Calculated properties

| crystal | symmetry | method | volume of the MLFF-optimized structure without DFT optimization [Å^3/atom] | E$_f$ (MLIP energy and geometry, not DFT-relaxed) [eV/atom] | MLP-predicted formation energy with respect to competing phases for a structure relaxed by the MLP only, without DFT [meV/atom] |
|---|---|---|---|---|---|
| Ni$_4$Pd$_{11}$CdSe$_2$ | P4/mmm | a learned potential, on a structure that the potential relaxed and DFT didn't | 14.67 | -0.163 | 40 |
| LaRh$_2$Al$_4$Si$_2$ | P4/mmm | a learned potential, on a structure that the potential relaxed and DFT didn't | 16.41 | -0.755 | 53 |
| Co$_3$Pd$_4$S$_2$ | I$\bar{4}$m2 | a learned potential, on a structure that the potential relaxed and DFT didn't | 14.51 | -0.107 | 164 |
| ZrTiMn$_2$NiBe | Cm | a learned potential, on a structure that the potential relaxed and DFT didn't | 13.33 | -0.198 | 94 |